Computed values

BiAlF6 in R-3, at 8 GPa / DD-r2SCANH+SOC / calculated minimum direct band gap: 8.312 eV
LaAuSe2 in C2/m, monoclinic, lattice parameters set to LaAuS2 values / hybrid DFT (HSE06) / calculated minimum direct band gap: 2.037 eV
Mg2ZnO3 in I4/mmm / PBEsol0 / calculated minimum direct band gap: 6.046 eV
molybdenum dinitride (MoN2) in P-6m2, hexagonal, (0001)-plane biaxial strain: +1.5% / hybrid DFT (HSE06) / calculated minimum direct band gap: 1.602 eV